LDA (VWN) gives Ge1 Ti3 [Cmcm] a density of states within about 0.4 eV of the Fermi level of 1.146 states/eV per atom.

revTPSS gives a neutral Al-on-Pt antisite in PtCuAl6 [P4/mmm] (32-atom cell) a density of states within about 0.4 eV of the Fermi level of 0.314 states/eV per atom.

GGA-PBEsol predicts that germanium on the gallium site (9-fold site) in Ga5 Mn1 [I4/mcm] (on 1 of 20 sublattice sites) has a density of states within about 0.4 eV of the Fermi level of 0.591 states/eV per atom, a spin polarisation near the Fermi level of -17.39 % and a largest spin moment on one atom of 1.455 μB.

r²SCAN predicts that Hf1 In1 Nb1 [I4mm] has a density of states within about 0.4 eV of the Fermi level of 0.928 states/eV per atom.

LDA predicts that Cd1 Hg2 Mg2 S4 Se1 [Imm2] has a density of states within about 0.4 eV of the Fermi level of 0.232 states/eV per atom.

HSE06 predicts that yttrium on the calcium site (next to 6 Ca and 8 Pd) in Ca3 La1 Pd4 [P4/mmm] (on 1 of 12 sublattice sites) has a density of states within about 0.4 eV of the Fermi level of 0.326 states/eV per atom.

r²SCAN gives Au5 Mn1 Ni6 [Pmm2] a density of states within about 0.4 eV of the Fermi level of 0.940 states/eV per atom, a spin polarisation near the Fermi level of -56.53 % and a largest spin moment on one atom of 3.741 μB.

MS-PBEl predicts that Nb2 O6 Sc1 [P2₁/c] has a density of states within about 0.4 eV of the Fermi level of 0.383 states/eV per atom.

r²SCAN gives Ir1 Ni1 Ti6 [Pm-3] a density of states within about 0.4 eV of the Fermi level of 1.218 states/eV per atom.

r²SCAN gives copper on the nickel site (12-fold site) in B2 La1 Ni8 Zr1 [P6/mmm] (on 1 of 24 sublattice sites) a density of states within about 0.4 eV of the Fermi level of 0.585 states/eV per atom.

r²SCAN gives a neutral oxygen interstitial in Ga1 Nb4 S8 [F-43m] (26-atom simulation cell) a density of states within about 0.4 eV of the Fermi level of 0.308 states/eV per atom.

HSE06 gives iron on the manganese site in Mn2 W1 [Fd-3m] (on 1 of 16 sublattice sites) a density of states within about 0.4 eV of the Fermi level of 0.773 states/eV per atom.

GGA-PBEsol gives a neutral vacancy on the gold sublattice (site 1 of 5) in Au5 Ge3 Sr4 [Cm] (36-atom simulation cell) (remark: doubtful: the average over energy may be far from the value at the Fermi level itself, and can even change the other way) a density of states within about 0.4 eV of the Fermi level of 0.341 states/eV per atom.

HISS gives neutral antisite aluminum on the nickel sublattice in Al12 Ni1 [Im-3] (52-atom simulation cell) a density of states within about 0.4 eV of the Fermi level of 0.304 states/eV per atom.

TPSS predicts that titanium on the tantalum site in Al2 Rh1 Ta1 [P4/mmm] (on 1 of 8 sublattice sites) has a density of states within about 0.4 eV of the Fermi level of 0.338 states/eV per atom.

rev-vdW-DF2 predicts that CaAuZn2Ge [I4mm] has a density of states within about 0.4 eV of the Fermi level of 0.335 states/eV per atom.